Computed values

HISS gives an S vacancy with added 2 H near the interface of amorphous HfO2 on monolayer MoS2 (1.5 Å into the monolayer MoS2 from interface 1) (remark: one site in one model; shallow levels aren't counted; the passivant doesn't stay bonded at the defect; its depth differs with its charge; a broken-symmetry spin state) a most stable charge state for EF at the valence band maximum of monolayer MoS₂ of 3 e and a q_stable (EF = E_CBM of monolayer MoS₂) of 0.00 e.